{"formula": "α-Al2O3", "case": "V_{O}-H_{i} associate, defect charge of -1", "xc": "r²SCAN", "remark": "such values missed their lab check", "initial-state O 1s core-level shift ΔE_B with respect to the perfect crystal for the atom at 2.4 Å from the defect centre [eV]": -0.61, "initial-state O 1s core-level shift ΔE_B with respect to the perfect crystal for the atom at 2.5 Å from the defect centre [eV]": -0.37, "initial-state ΔBE(O 1s) w.r.t. perfect crystal (one atom at r = 2.6 Å from defect center, 3rd highest value of 3 site types at this r) [eV]": -0.84, "oxygen 1s initial-state chemical shift in binding energy, referenced to the perfect lattice, for the atom with the 2nd highest value among 3 distinct kinds lying 2.6 Å from the centre of the defect [eV]": -0.41, "initial-state ΔE_B(O 1s), defective minus perfect crystal, for a single atom 2.6 Å from the defect centre (highest signed value of 3 site types there) [eV]": -0.24, "initial-state O 1s core-level shift ΔE_B with respect to the perfect crystal for the atom at 2.7 Å from the defect centre [eV]": -0.27}
{"formula": "a-InGaZnO4 obtained at a quenching rate of 3 K ps⁻¹", "case": "Ga atom (bonded to 4 O; 3.91 Å from the defect) at an O vacancy (charge 0; the missing O was bonded to 2 In, 1 Ga and 1 Zn; nearest metals Ga at 1.5 Å, Zn at 1.8 Å, In at 2.0 Å, In at 2.5 Å and Zn at 3.3 Å)", "xc": "HSE06 on r2SCAN geometries", "remark": "such values missed their lab check; a learned potential made the glass", "quadrupole interaction constant C_Q of the ⁷¹Ga nucleus [MHz]": -21.9}
{"formula": "am-SiO2 with a surface OH concentration of 4.1 per nm²", "case": "C atom (in a molecule with no bond to the surface; bonded to H, O and C) of intact adsorbed butanal, adsorbate coverage of 0.69 per nm²", "xc": "r2SCAN ΔSCF on r2SCAN+rVV10 geometries", "remark": "not checked against measurements; one small patch, and a learned potential made the glass; the surface is metastable, as it has a lower form; at best metastable, as a reacted form is lower", "initial-state part of the C 1s shift (relative to C bonded to H, O and C in gaseous butanal) [eV]": 1.23}
{"formula": "elementary step CH3CHCH2* → CH3CHCH* + H* at the Al/Rh-terminated (110) surface of RhAl", "xc": "rev-vdW-DF2", "d(C–H) at the transition state for the bond being cleaved [Å]": 1.70, "magnitude of the imaginary frequency at the transition state in the rigid-slab approximation [cm⁻¹]": 717, "net charge on the adsorbate at the saddle point (Bader partitioning) [e]": -0.42, "zero-point vibrational energy correction to the forward reaction barrier [eV]": -0.17}
{"formula": "clean TiN(100) vs. a-Al2O3 with 7.2 OH/nm²", "case": "initial uptake of dicarbonyl(methylcyclopentadienyl)(nitrosyl)molybdenum after the inhibitor acetic acid (100 Pa; a full layer wherever it stays), under 10 Pa of precursor", "xc": "transition-state theory on r2SCAN+rVV10 (no better than guessing on published processes)", "remark": "this method missed its lab check on sticking probabilities; first steps on ideal surfaces, not a film's selectivity; one patch of a glass that a learned potential made; the slab has a lower form; this approach missed its lab check on selectivity; uptake on Al2O3 is rough; uptake on TiN(100) is rough", "log₁₀ of the uptake selectivity ratio, TiN(100) over Al2O3, at 150 °C": -10.3, "log₁₀ of the uptake selectivity ratio, TiN(100) over Al2O3, at 250 °C": -8.6, "log₁₀ of the uptake selectivity ratio, TiN(100) over Al2O3, at 350 °C": -7.4}
{"formula": "hexagonal La2O3", "sg": "P-3m1", "case": "Ni on La's site", "xc": "HSE06", "remark": "less sure for a partly filled d or f shell; r2SCAN misplaces the host's 4f levels; the host's gap may be too narrow; this method missed its lab check", "(3-/2-) charge transition level above the VBM [eV]": 4.52, "(3-/2-) charge transition level below the CBM [eV]": 0.75}
{"formula": "gaseous SiHMe2Cl⁺", "case": "doublet, cation of: chlorodimethylsilane", "xc": "ωB97X-D3(BJ)", "r(Si-H) (center to ligand) [Å]": 1.471, "minimum center–ligand bond length r(Si–C) [Å]": 1.829, "longest center-to-ligand Si–C distance [Å]": 2.210, "r(Si-Cl) [Å]": 1.988, "θ(C–Si–C) [degrees]": 103, "narrowest C–Si–Cl angle [degrees]": 99}
{"formula": "gaseous ZnEt2(thf)", "case": "name: diethyl(tetrahydrofuran)zinc", "xc": "binary-encounter-Bethe (BEB) theory on Hartree-Fock orbitals with an ωB97M-V threshold", "remark": "not checked against measurements", "σ_ion (total, electron impact, 10 eV) [Å²]": 0.423, "σ_ion (total, electron impact, 12 eV) [Å²]": 1.06, "σ_ion (total, electron impact, 15 eV) [Å²]": 3.14, "σ_ion (total, electron impact, 20 eV) [Å²]": 8.36, "σ_ion (total, electron impact, 30 eV) [Å²]": 16.4, "σ_ion (total, electron impact, 50 eV) [Å²]": 23.5}
{"formula": "rock-salt VC", "sg": "Fm-3m, no. 225", "xc": "optB88-vdW//rev-vdW-DF2", "remark": "not checked against measurements", "Gibbs energy of formation, harmonic approximation, 200 °C [eV atom⁻¹]": -0.510, "Gibbs energy of formation, harmonic approximation, 300 °C [eV atom⁻¹]": -0.507, "Gibbs energy of formation, harmonic approximation, 400 °C [eV atom⁻¹]": -0.505}
{"formula": "Rh(111) with Ni in a quarter of its top layer", "xc": "PBEsol", "remark": "the added element's arrangement is assumed", "E_vac − E_F [eV]": 5.23}
{"formula": "clean RuAl(110) surface", "case": "Cl atom (bonded to W, and to Al and Ru of the surface) of intact adsorbed WOCl4, adsorbate coverage of 1.00 per nm²", "xc": "RPBE ΔSCF on r2SCAN+rVV10 geometries", "remark": "its lab check passed, but had no case like this; at best metastable, as a reacted form is lower", "Cl 2p3/2 binding energy (referenced to the Fermi level, calibrated to one measured line) [eV]": 198.58}
{"formula": "In-Zn-O in the amorphous phase (In:Zn at. ratio 1:3)", "case": "O atom (of a hydroxyl; neighbours In at 2.25 Å (which has 5 O), In at 2.27 Å (6 O), In at 2.34 Å (6 O); H at 0.994 Å; 0.99 Å from the defect) at interstitial H (charge -1; as a hydroxyl; nearest metals Zn at 2.6 Å, In at 2.7 Å, In at 2.8 Å, Zn at 2.9 Å and Zn at 2.9 Å)", "xc": "r²SCAN", "remark": "not checked against measurements; a learned potential made the glass; it may ionize in a larger cell; metals trap two of the electrons, and in HSE06 such forms are almost never as stable as charge +1; without the cell's charged background, about 0.2 eV higher per unit of positive charge; with the core hole its sign may differ", "O 1s binding energy shift in the initial-state approximation, relative to the O mean in the pristine film [eV]": 0.75, "defect-induced initial-state shift in the O 1s binding energy of the same atom [eV]": 0.66}
{"formula": "V_Mo–H_ad complex, free-standing 2H-MoSe2 monolayer", "xc": "r2SCAN+rVV10", "remark": "such values missed their lab check", "(0/+) charge transition level above the VBM [eV]": 0.08, "donor ionization energy (0/+) [eV]": 1.50, "ε(+1/0) vs. vacuum [eV]": -5.50, "acceptor ionization energy (-/0) [eV]": 0.92, "(-/0) charge transition level below the CBM [eV]": 0.65, "ε(0/-1) vs. vacuum [eV]": -4.66}
{"formula": "amorphous indium gallium zinc oxide with an atomic ratio of In:Ga:Zn = 1:3:2", "case": "Ga atom (bonded to 4 O; 3.34 Å from the defect) at interstitial H (charge +1; as a hydroxyl; nearest metals Zn at 2.5 Å, In at 2.7 Å, Zn at 2.8 Å, Ga at 3.0 Å and Zn at 3.0 Å)", "xc": "HSE06 on r2SCAN geometries", "remark": "such values missed their lab check; a learned potential made the glass", "quadrupole interaction constant C_Q of the ⁷¹Ga nucleus [MHz]": 25.5}
{"formula": "amorphous In-Zn oxide (In:Zn = 1:2)", "case": "O atom (neighbours Zn at 2.11 Å (which has 4 O), In at 2.17 Å (4 O), In at 2.31 Å (6 O), In at 2.35 Å (6 O), In at 2.54 Å (4 O); 2.87 Å from the defect) at an O vacancy (charge +1; the missing O was bonded to 4 In; nearest metals In at 1.9 Å, In at 2.0 Å, In at 2.5 Å, Zn at 2.9 Å and In at 3.0 Å)", "xc": "r²SCAN", "remark": "not checked against measurements; a learned potential made the glass; it may ionize in a larger cell; this form is never the stable one in HSE06", "Fermi contact coupling A_iso of ¹⁷O [MHz]": -86.0, "smallest-magnitude ¹⁷O A-tensor principal component [MHz]": -68.0, "principal value of A(¹⁷O) with the second-largest magnitude [MHz]": -68.0, "principal value of A(¹⁷O) with the largest magnitude [MHz]": -123}
{"formula": "an extra Si atom in amorphous Ti42C17N41", "case": "relaxed from the largest voids, mean over sites", "xc": "RPBE on r2SCAN geometries", "remark": "the same calculation in r2SCAN missed its lab check; a learned potential made the glass; some hops don't start from their lowest state; single hops understate the barrier to diffusion", "lowest single-hop migration barrier [eV]": 0.95, "transition-state solution energy for the easiest hop, relative to bulk silicon [eV]": 1.42}
{"formula": "thermal atomic layer deposition of iridium on Ir(111) using CpIr(CO)2 followed by O2 and then CH3OH", "case": "doses: 10 Pa for 2 s then 100 Pa for 10 s then 100 Pa for 10 s, with 5 s purges", "xc": "a mean-field microkinetic model on RPBE//rev-vdW-DF2 (worse than guessing on published processes)", "remark": "this model missed its lab check; the precursor already loosens a ligand as it lands; the model has no sink for the precursor's carbon, so any that stays limits growth; etching; that may be false, as this functional puts deposition too far uphill; etching may be this functional's error", "net areal density of Ir atoms added per cycle at 400 °C [atoms/nm²]": -49000}
{"formula": "the gas-phase reaction In(iBu)3 → InH(iBu)2 + Me2C=CH2", "xc": "transition-state theory on CCSD(T)//PBE0-D3(BJ)", "remark": "not checked against measurements", "log10 of the high-pressure-limit unimolecular rate constant k∞ in s⁻¹ at 200 °C": -1.8, "log10 of the high-pressure-limit unimolecular rate constant k∞ in s⁻¹ at 300 °C": 0.8, "log10 of the high-pressure-limit unimolecular rate constant k∞ in s⁻¹ at 400 °C": 2.6}
{"formula": "one Y atom on free-standing graphene with a divacancy whose 4 rim atoms are alternately substituted by N and O", "xc": "rev-vdW-DF2 on r2SCAN+rVV10 geometries", "remark": "not checked against measurements; leaving the opening costs more", "trans-sheet penetration energy barrier measured from the as-landed position [eV]": 1.87}
{"formula": "clean NiAl(110) surface", "case": "Si atom (in C6H18N3Si; bonded to 3 N, and to Ni of the surface) of reacted SiH(NMe2)3 (split into C6H18N3Si (on Al and Ni) and H (on Ni)), adsorbate coverage of 1.08 per nm²", "xc": "r2SCAN on r2SCAN+rVV10 geometries", "remark": "other products may be lower", "initial-state Bader charge of Si (no core hole) [e]": 2.20, "Bader atomic charge q(Si) in the core-hole final state, hole charge counted [e]": 1.64, "Bader electrons gained by the adsorbate upon core-hole creation (overestimates the charge transfer)": 1.04}
{"formula": "wurtzite GaN doped with 16.7% Y on the cation sites", "case": "(0001)-oriented film at -2% biaxial strain, single Ga40Y8N48 special quasirandom structure, lowest unconstrained polarization-switching path found for 48 formula units", "xc": "PBEsol", "remark": "not checked against measurements", "barrier height for polarization switching [meV per formula unit]": 91.3}
{"formula": "gaseous SnCl4(NH3)", "case": "name: amminetetrachlorotin", "xc": "binary-encounter-Bethe (BEB) theory on Hartree-Fock orbitals with an ωB97M-V threshold", "remark": "not checked against measurements", "σ_ion (total, electron impact, 100 eV) [Å²]": 17.6, "σ_ion (total, electron impact, 200 eV) [Å²]": 13.6, "σ_ion (total, electron impact, 500 eV) [Å²]": 7.81, "σ_ion (total, electron impact, 1000 eV) [Å²]": 4.69}
{"formula": "an O vacancy in amorphous In-Zn oxide (In:Zn = 5:1)", "case": "174-atom sample no. 7", "xc": "HISS + transition-state theory with r2SCAN prefactors", "remark": "a learned potential made the glass; not checked against measurements; the highest saddle's energy is only estimated; corrected for the glass's own relaxation", "common logarithm of the defect's diffusion coefficient in cm² s⁻¹, charge state +2, 100 °C": -13.5, "common logarithm of the defect's diffusion coefficient in cm² s⁻¹, charge state +2, 200 °C": -10.9, "common logarithm of the defect's diffusion coefficient in cm² s⁻¹, charge state +2, 300 °C": -9.2, "common logarithm of the defect's diffusion coefficient in cm² s⁻¹, charge state +2, 400 °C": -8.0}
{"formula": "*SiH3 → *SiH2 + *H on Mo5Si3(110) (Si-terminated)", "xc": "harmonic transition-state theory on optB88-vdW//rev-vdW-DF2", "remark": "the same calculation in rev-vdW-DF2 missed its lab check on barriers", "log10 of the forward rate constant in s⁻¹ at 200 °C": 6.5, "log10 of the forward rate constant in s⁻¹ at 300 °C": 7.6, "log10 of the forward rate constant in s⁻¹ at 400 °C": 8.4, "log₁₀(k_−1/s⁻¹), reverse step, per site with θ = 1 for each reacting adsorbate, T = 300 °C": 7.2}
{"formula": "gas-phase dissociative ionization e⁻ + AlH2Et → AlH2 + C2H5⁺ + 2 e⁻", "xc": "B2GP-PLYP-D3(BJ)//ωB97X-D3(BJ)", "remark": "not checked against measurements", "minimum energy thermochemically required for the reaction at 0 K [eV]": 11.27}
{"formula": "monoclinic HfO2", "sg": "P21/c", "case": "In on Hf's site", "xc": "r²SCAN", "Bader charge on In for defect charge state q = +1 [e]": 2.01, "Bader charge on In for defect charge state q = -1 [e]": 2.03}
{"formula": "amorphous indium gallium zinc oxide with an atomic ratio of In:Ga:Zn = 5:1:6", "case": "In atom (bonded to 6 O at 2.15 to 2.32 Å), pristine, quenched model 1", "xc": "HSE06 on r2SCAN geometries", "remark": "such values missed their lab check, which had only other elements; a learned potential made the glass", "¹¹⁵In quadrupole coupling C_Q (eQV_zz/h) [MHz]": 113}
{"formula": "bare Si(100), with buckled dimers (p(2×2))", "case": "one impact of a neutral 15 eV Ar atom, incident along the normal, aimed at a point 0.1 Å from the highest Si atom, on a line that passes 0.10 Å from Si at the top and 1.82 Å from Si 1.4 Å below the top, slab at 0 K, depths below the host's highest atom, negative above it", "xc": "r2SCAN molecular dynamics", "remark": "one trajectory, not a mean", "nearest-neighbor distance d_NN of the projectile at 1.3 fs [Å]": 3.80, "nearest-neighbor distance d_NN of the projectile at 8.9 fs [Å]": 3.15, "nearest-neighbor distance d_NN of the projectile at 16.7 fs [Å]": 2.52, "nearest-neighbor distance d_NN of the projectile at 24.9 fs [Å]": 1.95, "nearest-neighbor distance d_NN of the projectile at 32.5 fs [Å]": 1.69, "nearest-neighbor distance d_NN of the projectile at 36.9 fs [Å]": 1.77}
{"formula": "H-covered In0.5Ga0.5P(001), 2×2 reconstructed", "case": "reaction GaCH3(g) + H* → GaH(CH3)* (insertion in a surface bond) at a surface P atom, one H per dimer, 1.28 nm² cell", "xc": "transition-state theory on RPBE//r2SCAN+rVV10", "remark": "not checked against measurements; one random arrangement of the alloy", "log rate (base 10, s⁻¹ per free site) with the gas at 1 Torr as the initial state, at 400 °C": -1.1, "log rate (base 10, s⁻¹ per free site) with the gas at 1 Torr as the initial state, at 550 °C": -0.5, "log rate (base 10, s⁻¹ per free site) with the gas at 1 Torr as the initial state, at 700 °C": 0.0}
{"formula": "atomistic model 2 of the all-amorphous HfO2-on-SiO2 stack", "case": "O atom (bonded to 4 Hf at 2.02 to 2.50 Å; 4.2 Å into the amorphous HfO2 from the interface) in a stack", "xc": "HSE06", "remark": "one small model of the interface", "O IAO charge (ground state) [e]": -0.79}
{"formula": "anatase TiO2", "sg": "I41/amd", "case": "Fe on Ti's site, charge -1, spin 5/2, about D2d symmetry, nucleus: Ti with 6 O at 1.87 to 1.99 Å, 3.75 Å from the atom with the most spin, mean of 4 alike", "xc": "HSE06", "Voronoi spin population of the atom [electrons]": 0.021, "s-projected spin magnetization within the atom's PAW sphere [electrons]": 0.001, "spin-up minus spin-down p occupation in the atom's PAW sphere [electrons]": 0.002, "d-orbital spin population in the atom's PAW sphere [electrons]": 0.022}
{"formula": "Al(CH3CH(CH2)CH3) adsorbed on Al-terminated θ-CuAl2(001)", "xc": "r2SCAN+rVV10//rev-vdW-DF2", "remark": "the same calculation in rev-vdW-DF2 missed its lab check", "formation energy, ΔE_form, using solid Al, CH4 gas and H2 gas as references [eV]": 2.49}